r²SCAN+rVV10 run on Ru(0001)-(2×2) with 0.25 ML of O in hcp sites, surface Ru atom (bonded to O and 9 Ru, and to N of the adsorbate; 0.9 Å below the adsorbate-free surface's top heavy atom) beside intact adsorbed ZrCp(NMe2)3, surface coverage 0.99 nm⁻² finished: bond length Ru-O = 2.11 Å, shortest bond length Ru-Ru = 2.55 Å, longest bond length Ru-Ru = 2.93 Å, bond length Ru-N (to the adsorbate) = 2.22 Å
scalar-relativistic r²SCAN run on two-atom system of uncharged S and Co in free space, putative electronic ground state finished: highest occupied orbital energy (1.8 Å apart) = -5.56 eV
PBEsol + Landauer transport run on hcp Hf (20-23)[1-210] symmetric tilt boundary (remark: the same calculation in r2SCAN missed its lab check) finished: specific resistance = 2.20 fΩ m², mean electron reflection probability = 54.8 %, Landauer conductance per area = 0.2492 ×10¹⁵ S/m²
PBEsol run on fluorinated MgO(111), with 13.1 bridging F per nm², band of the antisymmetric Mg-F stretch of F bonded to three Mg (mixed with the motion of the slab's own bonds; 15 modes per cell), supercell cross-section 0.9 nm² (remark: not checked against measurements; rough, from few k-points) finished: infrared intensity (per cell, summed over both in-plane directions) = 5000 km/mol